RPBE gives the (112) face of Fe3Pd4 (C2/m, #12) (slab: large) a ΔE_S (RPBE) of -1.683 eV. RPBE gives NiAs-type PtSb (P63/mmc) a ΔE_S (RPBE) of 0.23 eV. RPBE predicts that the (111) face of Ni3Si2 (Cmcm, #63) (slab: large) has a ΔE_S (RPBE) of -1.44 eV. RPBE gives the (021) face of AuBi2Cu2In (Cmcm, #63) (remark: relaxed again to a volume 9% larger than its try's) a ΔE_S (RPBE) of -0.63 eV. RPBE predicts that the (101) surface of CuRh2O4 (I41/amd) (slab: large) (remark: relaxed again into space group Fd-3m) has a ΔE_S (RPBE) of -0.41 eV. RPBE gives β-Cu3Ti a ΔE_S (RPBE) of -2.063 eV. RPBE predicts that CoDySi2 (Cmcm, #63) (remark: −2.09 eV on another face) has a ΔE_S (RPBE) of -1.80 eV. RPBE predicts that CuGaMg (Amm2, #38) (remark: −1.94 eV on another face) has a ΔE_S (RPBE) of -1.584 eV.